DFT results

formula, symmetry, method, Drude plasma frequency [eV], Fermi-surface rms average of v_F [×10⁵ m/s], product of electrical resistivity ρ and carrier mean free path λ [×10⁻¹⁶ Ω m²], lowest Drude plasma frequency [eV], ħω_p (max) [eV], electrical resistivity times electron mean free path (ρ·λ) for transport along the best axis [×10⁻¹⁶ Ω m²]
tetragonal ZrVSn, "I4/mmm, #139", DFT (r2SCAN), 3.05, 4.50, 24.7, 1.41, 3.60, 18.1
Sc3RuPt2Ga3, P-62m, DFT (r2SCAN), 3.13, 3.40, 19.8, 2.46, 3.41, 17.5
orthorhombic Zr3Ir2PdZnAl2, "Amm2, #38", DFT (r2SCAN), 3.45, 4.51, 20.2, 2.18, 4.99, 10.5
PdAuBi4, P21/c, r²SCAN+rVV10, 4.50, 6.52, 16.7, 4.45, 4.55, 16.4